Computed values

According to binary-encounter-Bethe (BEB) theory on G0W0 levels//ωB97X-D3(BJ), gaseous BH3(OMe2) (name: (dimethyl ether)trihydridoboron) (remark: not checked against measurements) has a total electron-impact ionization cross section at 100 eV of 10.7 Å², a total electron-impact ionization cross section at 200 eV of 8.52 Å², a total electron-impact ionization cross section at 500 eV of 5.01 Å² and a total electron-impact ionization cross section at 1000 eV of 3.04 Å².